First-principles data

[DFT-r2SCAN] Ir2Al8Ge (space group C2/m), Sn substituting for Al (15-fold site), 12.5% Sn: electronic DOS in a window of about ±0.4 eV centered on the Fermi energy = 0.188 states/eV per atom
[BEEF-vdW] Fe2CoB2(101) slab (space group P4/mbm, no. 127), 5.0-Å-thick slab (remark: doubtful: it includes the strain energy of another functional's geometry): specific surface energy = 2.89 J m-2
[vdW-DF-cx] IrSn2, (311) slab, thickness of about 8 Å, with substitution of the outermost Sn by Pb: work function φ = 4.37 eV
[DFT-r2SCAN] Ga2S2Te, substitutional As on the Te site (As_Te) in a sheet, site fraction 1/12: substitution energy = 0.49 eV